[a collision-limit estimate on ωB97M(2)//PBE0-D3(BJ)] gas-phase reaction CoCl2(PH3) → CoCl2 + PH3 (remark: not checked against measurements): log10 of the upper limit to the high-pressure-limit rate constant (s⁻¹) at 200 °C = 8.7, log10 of the upper limit to the high-pressure-limit rate constant (s⁻¹) at 300 °C = 10.0, log10 of the upper limit to the high-pressure-limit rate constant (s⁻¹) at 400 °C = 10.8
[a collision-limit estimate on PBE0-D3(BJ)] gas-phase reaction Hf(NH2)4 → Hf(NH2)3 + NH2 (remark: not checked against measurements): log10 of the upper limit to the high-pressure-limit rate constant (s⁻¹) at 200 °C = -28.8, log10 of the upper limit to the high-pressure-limit rate constant (s⁻¹) at 300 °C = -20.7, log10 of the upper limit to the high-pressure-limit rate constant (s⁻¹) at 400 °C = -15.0
[a collision-limit estimate on PBE0-D3(BJ)] gas-phase reaction ReCp(CO)2(PEt3) → ReCp(CO)(PEt3) + CO (remark: not checked against measurements): log10 of the upper limit to the high-pressure-limit rate constant (s⁻¹) at 200 °C = -16.1, log10 of the upper limit to the high-pressure-limit rate constant (s⁻¹) at 300 °C = -10.1, log10 of the upper limit to the high-pressure-limit rate constant (s⁻¹) at 400 °C = -5.9
[a collision-limit estimate on PBE0-D3(BJ)] gas-phase reaction GaMe2(CH2tBu) → GaMe2 + CH2tBu (remark: not checked against measurements): log10 of the upper limit to the high-pressure-limit rate constant (s⁻¹) at 200 °C = -12.6, log10 of the upper limit to the high-pressure-limit rate constant (s⁻¹) at 300 °C = -6.9, log10 of the upper limit to the high-pressure-limit rate constant (s⁻¹) at 400 °C = -3.0
[a collision-limit estimate on ωB97M(2)//PBE0-D3(BJ)] the gas-phase reaction Pt(iPrCp)2 → Pt(iPrCp) + iPrCp (remark: not checked against measurements): log10 of the upper limit to the high-pressure-limit rate constant (s⁻¹) at 200 °C = -19.7, log10 of the upper limit to the high-pressure-limit rate constant (s⁻¹) at 300 °C = -12.4, log10 of the upper limit to the high-pressure-limit rate constant (s⁻¹) at 400 °C = -7.3
[a collision-limit estimate on ωB97M-V//PBE0-D3(BJ)] the gas-phase reaction Ti(nPr)(NMe2)3 → Ti(NMe2)3 + nPr (remark: not checked against measurements): log10 of the upper limit to the high-pressure-limit rate constant (s⁻¹) at 200 °C = -7.1, log10 of the upper limit to the high-pressure-limit rate constant (s⁻¹) at 300 °C = -2.4, log10 of the upper limit to the high-pressure-limit rate constant (s⁻¹) at 400 °C = 0.9
[a collision-limit estimate on r2SCAN-D4//PBE0-D3(BJ)] the gas-phase reaction Hf(OMe)3(OtBu) → Hf(OMe)3 + OtBu (remark: not checked against measurements): log10 of the upper limit to the high-pressure-limit rate constant (s⁻¹) at 200 °C = -30.8, log10 of the upper limit to the high-pressure-limit rate constant (s⁻¹) at 300 °C = -21.6, log10 of the upper limit to the high-pressure-limit rate constant (s⁻¹) at 400 °C = -15.1
[a collision-limit estimate on ωB97M-V//PBE0-D3(BJ)] the gas-phase reaction W(NEt2)5 → W(NEt2)4 + NEt2 (remark: not checked against measurements): log10 of the upper limit to the high-pressure-limit rate constant (s⁻¹) at 200 °C = 4.5, log10 of the upper limit to the high-pressure-limit rate constant (s⁻¹) at 300 °C = 7.4, log10 of the upper limit to the high-pressure-limit rate constant (s⁻¹) at 400 °C = 9.4